DFT results

| formula | system | theory | remark | segregation energy to the first (surface) atomic layer, referenced to the eighth layer (negative if favorable) [eV] | segregation energy from the eighth atomic layer to the second atomic layer (a fourfold site next to two anions) (negative if favourable) [eV] | segregation energy from the eighth atomic layer to the second atomic layer (a threefold site next to one anion) (negative if favourable) [eV] | segregation energy from layer 8 to layer 4, negative if favorable [eV] | 8th-to-6th-layer segregation energy (negative if favourable) [eV] |
|---|---|---|---|---|---|---|---|---|
| c(4×4)β reconstruction of clean AlAs(001) | neutral C atom on As's site, 1.28 nm² cell | HSE06-D3(BJ)//r2SCAN+rVV10 | r2SCAN+rVV10 missed its lab check; a carrier lies partly on the slab's underside; its electronic state is in doubt; may include the trapping of the dopant's carrier | 0.42 | -0.24 | -0.07 | -0.84 | 0.00 |